According to PET-MAD-S 1.6 (machine-learned potential), Hf5C2Ge2Sn [R3m] has an E_f of -0.08 eV per atom.
At the PBEsol+D3(BJ) level, Ga2In4Sb3As3 [Cm] (remark: doubtful: it includes the strain energy of another functional's geometry) shows an E_f of -0.06 eV per atom.